With TASK on r2SCAN geometries, we obtain for InGaZnO4 in the R3m structure with 25% Pb occupancy of the In positions (dopant density 3.1×10²¹ cm⁻³) (crystal with Ga and Zn in separate layers, periodic array of neutral dopants, at the undoped r2SCAN lattice, no spin-orbit coupling) (remark: not checked against measurements; its carriers are neither clearly free nor bound) a computed mean energy of the minority-spin Pb s level in the gap (above the valence band edge) of 2.21 eV, a computed bottom of the minority-spin Pb s level in the gap (above the valence band edge) of 1.40 eV, a computed top of the minority-spin Pb s level in the gap (above the valence band edge) of 2.49 eV, a filling of the minority-spin Pb s level in the gap of 18 % and a share on Pb of the minority-spin Pb s level in the gap of 38 %.